When Mn substituting for Co (site 3 of 3) in Co3Cu3Ni (R3m) (Mn doping level: 8.33%) is calculated with r2SCAN, the N(E) within ~0.4 eV of EF is 0.726 states/eV per atom, the spin polarization around the Fermi energy is -58.74 %, the net magnetic moment of the simulation cell (spin only) is 25.39 μ_B and the maximum site-projected spin moment is 3.471 μ_B. When Ga substituting for Al (site 2 of 2) in BaAl4O7 (Pmn21) (6.25% Ga) is calculated with r2SCAN, the strong-absorption onset (α = 10 μm⁻¹) is 6.303 eV, the reflectivity R(λ = 589 nm) is 6.574 %, the refractive index at 589 nm is 1.690, the optical extinction coefficient at a wavelength of 589 nm is 0.000, the refractive index at 193 nm is 2.050 and the optical extinction coefficient at a wavelength of 193 nm is 0.178. We ran r2SCAN on Pt substituting for Fe in NbFeNiGa (I-4m2) (1 in 8) and found that its N(E) within ~0.4 eV of EF is 0.695 states/eV per atom. We ran HSEsol on CoSiSr (P4/nmm) and found that its calculated band-gap energy is 0.00 eV. We ran PET-OMAD-S (machine-learned potential) on CsLaTeS (P1) and found that its enthalpy of formation is -1.58 eV per atom. When a neutral S monovacancy (site 1 of 2) in Hf4S2Se5Te (P3m1) (48-atom supercell) is calculated with MS0, the N(E) within ~0.4 eV of EF is 0.231 states/eV per atom. When Ag4Cu4Rh (I4/mmm) is calculated with r2SCAN, the ρ is 10.15 g/cm3, the mean nearest-neighbour distance is 2.609 angstrom, the unit cell dimension a is 8.045 angstrom, the lattice constant c is 3.988 angstrom, the mean nearest-neighbour (NN) distance of copper for a coordination number of 12 is 2.705 angstrom and the mean nearest-neighbour (NN) distance of silver for a coordination number of 12 is 2.742 angstrom. When Ba2MgSi2O7 (P-421m) is calculated with HSE06, the mean atomic volume is 15.2 Å³ per atom. When AgIn2Nb (P4/mmm) is calculated with optB88-vdW, the N(E) within ~0.4 eV of EF is 0.407 states/eV per atom. We ran HSE06+D3 on a two-dimensional crystal of GaInSTe (P-3m1) (2L) and found that its E_vac − E_VBM is 5.09 eV. When a neutral O monovacancy (site 5 of 6) in a sheet of BiHO6Se2 (relative to the pure elements, supercell of 30 atoms) is calculated with r2SCAN, the ΔEf is 2.32 eV. We ran r2SCAN+D3(BJ) on MgSe4TeZn4 (Cm) (remark: doubtful) and found that its hole effective mass mh* harmonically averaged over directions is 0.347 mₑ. When a neutral Ta-on-Nb antisite (site 2 of 2) in Nb2S8TaW (R3m) (relative to the pure elements, supercell of 36 atoms) is calculated with HSE06+D3(BJ) (remark: doubtful: it includes the strain energy of another functional's geometry), the ΔEf is -0.08 eV. When Ag substituting for Nb in Nb3S4 (P63/m) (substituted fraction x = 1/12) is calculated with SG4, the N(E) within ~0.4 eV of EF is 0.422 states/eV per atom. When GeLa2Ni3 (P-6m2) is calculated with PET-OMat-S (machine-learned potential), the enthalpy of formation is -0.52 eV per atom. We ran r2SCAN on Be substituting for Fe in bcc Fe (Im-3m) (1 in 32) and found that its N(E) within ~0.4 eV of EF is 0.749 states/eV per atom, its spin polarization around the Fermi energy is -59.91 %, its net magnetic moment of the simulation cell (spin only) is 80.71 μ_B and its maximum site-projected spin moment is 2.743 μ_B. We ran r2SCAN on the (100) face of copper niobate (CuNb2O6) (P-1) (10.9 Å thick) (remark: not the ground state) and found that its maximum site-projected spin moment is 0.687 μ_B. We ran r2SCAN on a (001)-oriented film of La2OSn (~9 Å thick, indexed on the ordered crystal's axes, outermost La replaced by Lu) and found that its N(E) within ~0.2 eV of EF is 0.234 states/eV per atom. When Mg substituting for Zn in Cd3ZnS3Te (Cm) (1 in 4) is calculated with LDA, the calculated largest gap near EF is 0.295 eV and the calculated HOMO-LUMO energy gap ΔEHL is 0.295 eV. When Au2In3 (P63/mmc) is calculated with r2SCAN+D3(BJ), the N(E) within ~0.2 eV of EF is 0.349 states/eV per atom. When the (010) surface of ScInN2 (Pmma) (8.1 Å film) is calculated with PBEsol, the surface energy is 2.14 J/m². We ran r2SCAN on a neutral Se vacancy (site 2 of 7) in In7GaSe7S (Pm) (32-atom cell, from the pure elements) (remark: doubtful: it includes the strain energy of another functional's geometry) and found that its ΔEf is 2.55 eV. When a neutral Hf monovacancy in CrHfN3Ti (P3m1) (relative to the pure elements, supercell of 24 atoms) is calculated with HSE06 (remark: not the ground state; doubtful: it includes the strain energy of another functional's geometry), the ΔEf is 1.94 eV. We ran HSE06 on the (010) surface of CsTlTeSe2 (C2/m) (10.7 Å film) and found that its electron affinity χ is 2.65 eV.